Computed values

At the r2SCAN+U, with a core hole and no reference level, Cu₇Mn₁₁O₂₄ (P1, #1) (element: Cu) shows a site-averaged Cu 2p3/2 XPS binding energy (r2SCAN+U, core-hole method) of 933.68 eV.